Calculated properties

r2SCAN on r2SCAN+rVV10 geometries run on isolated slab with 6 metal-atom layers built from bulk ferroelectric Pca21 HfO2 in the (001) orientation, zirconium substituted for hafnium in the surface cation layer on the negative polar side, 1 per 52 Å² (1×2) cell, each cell with 2 OH⁻ added on the positive side and 2 H⁺ on the negative, polar axis along c (remark: not checked against measurements) finished: solution energy (taking up monoclinic ZrO2 and giving off monoclinic HfO2) = -0.148 eV per Zr